Calculated properties

| Formula | Case | Theory | Remark | n_s(defect) − n_s(no defect) within the same atom's sphere |
|---|---|---|---|---|
| low-density a-InGaZnO₄ (ρ = 5.24 g/cm³) | In atom (with a share of the trapped electrons; neighbours O at 2.06, 2.21, 2.23, 2.31 and 2.33 Å; nearest metal In at 2.74 Å; 2.71 Å from the defect) at interstitial H (charge -1; as a hydroxyl; nearest metals Zn at 2.6 Å, In at 2.7 Å, In at 2.7 Å, Ga at 3.0 Å and Ga at 3.3 Å) | r2SCAN | a learned potential made the glass; metals trap two of the electrons, and in HSE06 such forms are almost never as stable as charge +1; includes a lasting rearrangement of the glass | 0.06 |